We ran r2SCAN ΔSCF on r2SCAN+rVV10 geometries on a Cl atom (bonded to Si, and to Zr of the surface; one of 2 alike) of intact adsorbed SiHCl3 on hydroxylated monoclinic ZrO2(-111), with 4.5 bridging OH per nm² (coverage 0.75 per nm²) (remark: its lab check passed, but had no case like this; at best metastable, as a reacted form is lower; a bond of the surface opens) and found that its Cl 2p3/2 core ionization energy (relative to the vacuum level of the surface with no adsorbate, calibrated using one experimental peak) is 203.25 eV.
We ran RPBE ΔSCF on r2SCAN+rVV10 geometries on a Cl atom (bonded to Si, and to Ta of the surface; Cl-Si 2.50 Å, Cl-surface Ta 2.52 Å; one of 3 alike) of intact adsorbed Si2Cl6 on bare cubic TaN(100), distorted (coverage 0.65 per nm²) (remark: its lab check passed, but had no case like this; the thin slab distorts; the surface is metastable, as it has a lower form; partly dissociated, with a bond stretched by over 18%; the slab is probably too thin, so it may be 0.4 eV off) and found that its BE(Cl 2p3/2) relative to the Fermi edge with single-line experimental calibration is 199.05 eV.